Calculated properties

DFT-HSE06 predicts that Se_O in InGaZnO4 (IGZO) (P2/m, No. 10) (Ga and Zn ordered in rows, charge +1, spin 1/2, on the O site with 2 Ga and 2 Zn at a mean 2.03 Å, about Cs symmetry, nucleus: Ga with 3 O at 1.81 to 1.88 Å and 1 Se at 2.33 Å, 2.33 Å from the atom with the most spin, mean of 2 alike) (remark: this charge is never the stable one; the isotropic part lacks core polarization) has a ⁶⁹Ga isotropic hyperfine coupling of -40.8 MHz and an axial hyperfine coupling constant b of ⁶⁹Ga (with A∥ = a + 2b) of -1.21 MHz.

PBEsol on HSE06 geometries gives V_O in α-quartz silica (charge -1, spin 1/2, about C1 symmetry, nucleus: Si with 3 O at 1.66 to 1.70 Å and 1 Si at 2.43 Å, 2.43 Å from the atom with the most spin) (remark: a lower, rearranged state exists) an integrated spin magnetization in the atom's Voronoi volume of 0.280 electrons.

rev-vdW-DF2//r²SCAN+rVV10 predicts that the reaction O-H* + HfCp2Me2 → O-Hf(C5H5)2Me* + CH4 (HfCp2Me2 = bis(cyclopentadienyl)dimethylhafnium) on amorphous HfO2 with 6.7 OH/nm² (1.19 nm² supercell) (remark: r2SCAN+rVV10 missed its lab check on barriers; one patch of a glass that a learned potential made) has an Ea from the adsorbed state of 0.74 eV and a transition-state energy relative to the separated reactants of -0.27 eV.

r²SCAN+rVV10 gives HF adsorbed on Ru(0001), with a quarter layer of O in hcp hollows (2×2) (coverage 0.99 per nm², intact) (remark: not checked against measurements) an adsorption energy, negative when adsorption is favourable of -0.55 eV.